GFN1-xTB (tight binding) run on Ga4AlP5 (Imm2), -1.5% biaxial strain in the (010) plane, other dimensions held finished: ΔE vs. the undeformed cell = 5.425 meV/atom, mean in-plane stress σ_∥ (positive = tensile) = -2.690 GPa